DFT results

- tetragonal Ru₂GeSi (P4/mmm), +2% (110) biaxial strain, out-of-plane dimension fixed: PBEsol (remark: doubtful) mean Fermi velocity 7.589 10⁵ m/s
- Sr2ZrTiO6 (I4/m): PBE volume 13.3 Å³ per atom
- Sc2InGaO6 (R3): PBEsol formation energy -2.68 eV per atom
- monoclinic Mg₂GeHfO₆ (Cc): MS2 electron effective mass 0.41 electron masses
- orthorhombic Mg₃Zn₄S₃Se₄ (Imm2), -4.5% (001) biaxial strain, out-of-plane dimension fixed: vdW-DF-cx electron effective mass 0.17 electron masses
- orthorhombic WGeSi (Cmcm): PBEsol (remark: doubtful) density of states within about 0.2 eV of the Fermi level 0.153 states/eV per atom
- Ba3HfZr2O9 (Cmmm): PBE electron effective mass 0.47 electron masses
- Ti3Pb2S2 (R-3m): LDA computed band gap 0.00 eV
- ReTcO6 (P4/mmm): optB88-vdW formation energy -1.78 eV per atom
- orthorhombic BaSrHf₂O₆ (Imm2), external pressure of 20 GPa: r2SCAN volume 12.8 Å³ per atom
- Pt3Zn7 (Im-3m): PBEsol volume 16.7 Å³ per atom
- cubic Al₃GaN₄ (Pm-3m), external pressure of 8 GPa: revPBE lowest optical phonon at the zone centre (negative if imaginary) 226.4 cm⁻¹